DFT results

Pt<sub>9</sub>Pd<sub>2</sub>Zn (P4/mmm), neutral platinum vacancy (V<sub>Pt</sub>) (site 3 of 4), calculated in a cell of 48 atoms; DFT-r2SCAN; N(E) within ~0.4 eV of E<sub>F</sub> 1.140 states/eV per atom
ordered MoP<sub>1.5</sub>As<sub>0.5</sub> (Cm), neutral arsenic vacancy (V<sub>As</sub>), calculated in a cell of 36 atoms; DFT-HSE06; N(E) within ~0.4 eV of E<sub>F</sub> 0.199 states/eV per atom
RuRh<sub>2</sub>Ga<sub>3</sub> (P4/mmm), neutral gallium vacancy (V<sub>Ga</sub>) (14-fold site), calculated in a cell of 24 atoms; DFT-PBEsol; N(E) within ~0.4 eV of E<sub>F</sub> 0.517 states/eV per atom
Ca<sub>5</sub>TaN<sub>4</sub>F<sub>2</sub> (Amm2), neutral nitrogen vacancy (V<sub>N</sub>) (4-fold site), calculated in a cell of 36 atoms; DFT-PBEsol (remark: doubtful: the cell isn't fully relaxed); N(E) within ~0.4 eV of E<sub>F</sub> 0.225 states/eV per atom